Compound; Case; Functional; Remark; Shortest bond from adsorbate Rh to surface Rh [angstrom]; Closest Cl(ads)–Rh(surf) contact [angstrom]; Rh–Cl bond distance in the adsorbate [angstrom]; Rh–P bond distance in the adsorbate [angstrom]; Maximum F-P bond length within the adsorbate [angstrom]
RhCl(PF3) adsorbed on the Rh(111) surface precovered with 6.0 × 10^14 N atoms/cm²; lateral cell area: 1.01 nm²; rev-vdW-DF2; the layer has a lower arrangement that the search missed; 2.60; 2.40; 2.35; 2.17; 1.58